We ran r²SCAN on Ga2 Se1 Ti6 (space group Fm-3m, No. 225) and found that its Poisson's ratio (Hill average) is 0.330, its longitudinal speed of sound in a polycrystal is 5.632 km/s, its transverse speed of sound in a polycrystal is 2.837 km/s and its elastic Debye temperature is 363.2 K.